Relaxed structures from a DFT study of CH3N adsorbed on Al/Cu-terminated η2-CuAl(001) (axes b < c < a)

They can include metastable forms and reference structures, such as a clean host or a free molecule. Learned potentials proposed many of the starting structures, and made any amorphous part.

A slab (Al60CCu55H3N), relaxed in rev-vdW-DF2 with the first 80 atoms held:
120
Lattice="11.861 0 0 -5.7262 10.3872 0 0 0 27.5" pbc="T T F"
Al 3.222 1.439 6
Cu 5.719 1.651 6.026
Al -0.295 3.516 6
Cu 2.202 3.728 6.026
Al 8.048 5.594 6
Cu -1.315 5.806 6.026
Al 4.531 7.671 6
Cu 7.028 7.883 6.026
Al 1.013 9.749 6
Cu 3.511 9.961 6.026
Al 8.217 1.863 6.053
Al 4.699 3.94 6.053
Al 1.182 6.018 6.053
Al -2.335 8.095 6.053
Al 6.008 10.173 6.053
Cu 1.074 1.818 7.314
Cu 9.417 3.895 7.314
Cu 5.9 5.973 7.314
Cu 2.382 8.05 7.314
Cu -1.135 10.128 7.314
Cu 10.333 1.429 7.399
Cu 6.815 3.507 7.399
Cu 3.298 5.584 7.399
Cu -0.219 7.662 7.399
Cu -3.737 9.739 7.399
Al 5.745 1.694 8.638
Al 2.228 3.772 8.638
Al -1.29 5.849 8.638
Al 7.054 7.926 8.638
Al 3.536 10.004 8.638
Al 2.954 0.985 8.86
Al -0.563 3.063 8.86
Al 7.78 5.14 8.86
Al 4.263 7.217 8.86
Al 0.745 9.295 8.86
Al 0.163 0.276 9.083
Al 8.507 2.353 9.083
Al 4.989 4.431 9.083
Al 1.472 6.508 9.083
Al -2.046 8.586 9.083
Cu 7.436 0.541 10.321
Cu 3.919 2.618 10.321
Cu 0.401 4.696 10.321
Cu -3.116 6.773 10.321
Cu 5.227 8.851 10.321
Cu 4.834 0.152 10.406
Cu 1.317 2.229 10.406
Cu -2.201 4.307 10.406
Cu 6.143 6.384 10.406
Cu 2.625 8.462 10.406
Al 9.552 0.107 11.668
Cu 0.189 0.319 11.694
Al 2.686 0.531 11.72
Al 6.035 2.185 11.668
Cu 8.532 2.397 11.694
Al -0.832 2.608 11.72
Al 2.517 4.262 11.668
Cu 5.015 4.474 11.694
Al 7.512 4.686 11.72
Al -1 6.34 11.668
Cu 1.497 6.551 11.694
Al 3.995 6.763 11.72
Al -4.518 8.417 11.668
Cu -2.02 8.629 11.694
Al 0.477 8.841 11.72
Cu 7.404 0.486 12.982
Cu 3.886 2.564 12.982
Cu 0.369 4.641 12.982
Cu -3.148 6.718 12.982
Cu 5.195 8.796 12.982
Cu 4.802 0.097 13.067
Cu 1.284 2.175 13.067
Cu -2.233 4.252 13.067
Cu 6.111 6.33 13.067
Cu 2.593 8.407 13.067
Al 0.214 0.362 14.305
Al 8.557 2.44 14.305
Al 5.04 4.517 14.305
Al 1.523 6.595 14.305
Al -1.995 8.672 14.305
Al 5.783 1.757 14.532
Al 2.258 3.84 14.532
Al -1.254 5.92 14.527
Al 7.095 7.996 14.534
Al 3.587 10.069 14.521
Al 3.003 1.017 14.748
Al -0.534 3.111 14.751
Al 7.815 5.2 14.77
Al 4.29 7.27 14.755
Al 0.766 9.358 14.776
Cu 10.244 1.3 16.067
Cu 6.732 3.383 16.09
Cu 3.205 5.457 16.071
Cu -0.313 7.531 16.06
Cu -3.826 9.611 16.074
Cu 7.693 0.984 16.157
Cu 4.162 3.07 16.174
Cu 0.645 5.136 16.169
Cu -2.875 7.203 16.199
Cu 5.474 9.29 16.177
Al 8.926 3.069 17.144
Al 5.395 5.16 17.141
Al 0.551 0.976 17.16
Cu 2.977 1.184 17.221
Al 1.867 7.21 17.153
Al -1.708 9.197 17.208
Al 5.569 1.438 17.309
Cu -0.47 3.22 17.265
Al 2 3.432 17.345
Cu 7.862 5.3 17.284
Al -1.516 5.475 17.323
Cu 4.331 7.389 17.266
Al 6.811 7.554 17.326
Cu 0.869 9.431 17.277
Al 3.311 9.651 17.332
N -0.766 10.368 18.346
C -0.724 10.291 19.824
H 5.922 0.366 20.217
H -0.739 9.243 20.164
H 4.139 0.422 20.273

A slab (Al60CCu55H3N), relaxed in rev-vdW-DF2 with the first 80 atoms held:
120
Lattice="11.861 0 0 -5.7262 10.3872 0 0 0 27.5" pbc="T T F"
Al 3.222 1.439 6
Cu 5.719 1.651 6.026
Al -0.295 3.516 6
Cu 2.202 3.728 6.026
Al 8.048 5.594 6
Cu -1.315 5.806 6.026
Al 4.531 7.671 6
Cu 7.028 7.883 6.026
Al 1.013 9.749 6
Cu 3.511 9.961 6.026
Al 8.217 1.863 6.053
Al 4.699 3.94 6.053
Al 1.182 6.018 6.053
Al -2.335 8.095 6.053
Al 6.008 10.173 6.053
Cu 1.074 1.818 7.314
Cu 9.417 3.895 7.314
Cu 5.9 5.973 7.314
Cu 2.382 8.05 7.314
Cu -1.135 10.128 7.314
Cu 10.333 1.429 7.399
Cu 6.815 3.507 7.399
Cu 3.298 5.584 7.399
Cu -0.219 7.662 7.399
Cu -3.737 9.739 7.399
Al 5.745 1.694 8.638
Al 2.228 3.772 8.638
Al -1.29 5.849 8.638
Al 7.054 7.926 8.638
Al 3.536 10.004 8.638
Al 2.954 0.985 8.86
Al -0.563 3.063 8.86
Al 7.78 5.14 8.86
Al 4.263 7.217 8.86
Al 0.745 9.295 8.86
Al 0.163 0.276 9.083
Al 8.507 2.353 9.083
Al 4.989 4.431 9.083
Al 1.472 6.508 9.083
Al -2.046 8.586 9.083
Cu 7.436 0.541 10.321
Cu 3.919 2.618 10.321
Cu 0.401 4.696 10.321
Cu -3.116 6.773 10.321
Cu 5.227 8.851 10.321
Cu 4.834 0.152 10.406
Cu 1.317 2.229 10.406
Cu -2.201 4.307 10.406
Cu 6.143 6.384 10.406
Cu 2.625 8.462 10.406
Al 9.552 0.107 11.668
Cu 0.189 0.319 11.694
Al 2.686 0.531 11.72
Al 6.035 2.185 11.668
Cu 8.532 2.397 11.694
Al -0.832 2.608 11.72
Al 2.517 4.262 11.668
Cu 5.015 4.474 11.694
Al 7.512 4.686 11.72
Al -1 6.34 11.668
Cu 1.497 6.551 11.694
Al 3.995 6.763 11.72
Al -4.518 8.417 11.668
Cu -2.02 8.629 11.694
Al 0.477 8.841 11.72
Cu 7.404 0.486 12.982
Cu 3.886 2.564 12.982
Cu 0.369 4.641 12.982
Cu -3.148 6.718 12.982
Cu 5.195 8.796 12.982
Cu 4.802 0.097 13.067
Cu 1.284 2.175 13.067
Cu -2.233 4.252 13.067
Cu 6.111 6.33 13.067
Cu 2.593 8.407 13.067
Al 0.214 0.362 14.305
Al 8.557 2.44 14.305
Al 5.04 4.517 14.305
Al 1.523 6.595 14.305
Al -1.995 8.672 14.305
Al 5.788 1.763 14.533
Al 2.271 3.832 14.531
Al -1.241 5.918 14.539
Al 7.143 7.982 14.501
Al 3.498 10.031 14.592
Al -0.516 3.127 14.725
Al 4.291 7.202 14.695
Al 2.971 1.024 14.776
Al 7.808 5.181 14.755
Al 0.74 9.37 14.775
Cu 10.269 1.321 15.921
Cu 5.444 9.175 15.896
Cu 6.725 3.365 16.075
Cu 3.208 5.431 16.07
Cu -0.276 7.53 16.091
Cu -3.893 9.615 16.129
Cu 7.746 0.975 16.24
Cu 4.143 3.02 16.199
Cu 0.671 5.134 16.187
Cu -2.849 7.216 16.18
Al 5.4 5.134 17.124
Al 1.949 7.27 17.129
Al -1.617 9.3 17.111
Al 8.924 3.041 17.153
Cu -0.486 3.188 17.202
Cu 4.367 7.366 17.189
Cu 2.951 1.085 17.308
Al 5.508 1.288 17.3
Al 1.917 3.27 17.264
Cu 7.867 5.303 17.25
Al -1.514 5.449 17.301
Al 6.809 7.575 17.273
Cu 0.937 9.469 17.297
Al 0.23 0.665 17.551
Al 3.637 9.763 17.59
N 10.673 0.155 18.692
H 9.782 1.941 19.495
C 10.278 0.985 19.819
H 11.137 1.288 20.441
H 9.554 0.472 20.476

A slab (Al60CCu55H3N), relaxed in rev-vdW-DF2 with the first 80 atoms held:
120
Lattice="11.861 0 0 -5.7262 10.3872 0 0 0 27.5" pbc="T T F"
Al 3.222 1.439 6
Cu 5.719 1.651 6.026
Al -0.295 3.516 6
Cu 2.202 3.728 6.026
Al 8.048 5.594 6
Cu -1.315 5.806 6.026
Al 4.531 7.671 6
Cu 7.028 7.883 6.026
Al 1.013 9.749 6
Cu 3.511 9.961 6.026
Al 8.217 1.863 6.053
Al 4.699 3.94 6.053
Al 1.182 6.018 6.053
Al -2.335 8.095 6.053
Al 6.008 10.173 6.053
Cu 1.074 1.818 7.314
Cu 9.417 3.895 7.314
Cu 5.9 5.973 7.314
Cu 2.382 8.05 7.314
Cu -1.135 10.128 7.314
Cu 10.333 1.429 7.399
Cu 6.815 3.507 7.399
Cu 3.298 5.584 7.399
Cu -0.219 7.662 7.399
Cu -3.737 9.739 7.399
Al 5.745 1.694 8.638
Al 2.228 3.772 8.638
Al -1.29 5.849 8.638
Al 7.054 7.926 8.638
Al 3.536 10.004 8.638
Al 2.954 0.985 8.86
Al -0.563 3.063 8.86
Al 7.78 5.14 8.86
Al 4.263 7.217 8.86
Al 0.745 9.295 8.86
Al 0.163 0.276 9.083
Al 8.507 2.353 9.083
Al 4.989 4.431 9.083
Al 1.472 6.508 9.083
Al -2.046 8.586 9.083
Cu 7.436 0.541 10.321
Cu 3.919 2.618 10.321
Cu 0.401 4.696 10.321
Cu -3.116 6.773 10.321
Cu 5.227 8.851 10.321
Cu 4.834 0.152 10.406
Cu 1.317 2.229 10.406
Cu -2.201 4.307 10.406
Cu 6.143 6.384 10.406
Cu 2.625 8.462 10.406
Al 9.552 0.107 11.668
Cu 0.189 0.319 11.694
Al 2.686 0.531 11.72
Al 6.035 2.185 11.668
Cu 8.532 2.397 11.694
Al -0.832 2.608 11.72
Al 2.517 4.262 11.668
Cu 5.015 4.474 11.694
Al 7.512 4.686 11.72
Al -1 6.34 11.668
Cu 1.497 6.551 11.694
Al 3.995 6.763 11.72
Al -4.518 8.417 11.668
Cu -2.02 8.629 11.694
Al 0.477 8.841 11.72
Cu 7.404 0.486 12.982
Cu 3.886 2.564 12.982
Cu 0.369 4.641 12.982
Cu -3.148 6.718 12.982
Cu 5.195 8.796 12.982
Cu 4.802 0.097 13.067
Cu 1.284 2.175 13.067
Cu -2.233 4.252 13.067
Cu 6.111 6.33 13.067
Cu 2.593 8.407 13.067
Al 0.214 0.362 14.305
Al 8.557 2.44 14.305
Al 5.04 4.517 14.305
Al 1.523 6.595 14.305
Al -1.995 8.672 14.305
Al 5.784 1.766 14.528
Al -1.274 5.946 14.518
Al 7.096 8.002 14.536
Al 3.57 10.072 14.532
Al 2.253 3.753 14.599
Al -0.576 3.093 14.713
Al 4.307 7.294 14.718
Al 3.022 1.021 14.78
Al 7.8 5.188 14.755
Al 0.77 9.328 14.778
Cu 3.251 5.481 15.886
Cu 0.612 5.067 15.966
Cu 10.249 1.278 16.07
Cu 6.733 3.354 16.074
Cu -0.252 7.467 16.131
Cu -3.821 9.626 16.095
Cu 7.684 0.935 16.193
Cu 4.147 3.097 16.244
Cu -2.861 7.213 16.177
Cu 5.484 9.298 16.184
Al 0.608 1.064 17.13
Al 8.938 3.058 17.114
Al 5.381 5.129 17.121
Al -1.623 9.297 17.115
Cu -0.456 3.224 17.195
Cu 4.349 7.339 17.205
Cu 3.02 1.236 17.308
Al 5.508 1.284 17.294
Cu 7.87 5.286 17.251
Al -1.494 5.468 17.311
Al 6.815 7.534 17.298
Cu 0.842 9.34 17.307
Al 3.255 9.494 17.263
Al 1.88 6.805 17.543
Al 2.081 3.816 17.632
N 1.867 5.34 18.726
H -0.097 5.33 19.603
C 0.992 5.333 19.887
H 1.14 4.446 20.526
H 1.14 6.228 20.516
